DFT results

rutile TiO2 (P42/mnm), Rh on Ti's site, charge +1, spin 1, about Cs symmetry, nucleus: Ti with 6 O at 1.92 to 2.04 Å, 2.99 Å from the atom with the most spin, mean of 2 alike by r2SCAN on HSE06 geometries (remark: hardly checked against measurements for such a metal; in a test radical the isotropic part was over 25% off the all-electron value) → isotropic part of the ⁴⁷Ti hyperfine tensor 0.85 MHz, dipolar hyperfine constant T for ⁴⁷Ti (A∥ = a$_{iso}$ + 2T) -0.14 MHz
HfO2 (Pca21), Ti on Hf's site next to a vacancy of O, charge -2, spin 1, on the O site with 4 Hf at a mean 2.18 Å, about C1 symmetry, nucleus: Ti with 6 O at 2.19 to 2.36 Å, part of the defect and with the most spin by DD-PBE0 on HSE06 geometries (remark: transition-metal guests' couplings missed their lab check; much of the isotropic part may be the PAW potential's error; the electron may be partly the host's own; the orbital term is left out, and may be large) → isotropic part of the ⁴⁷Ti hyperfine tensor 31.4 MHz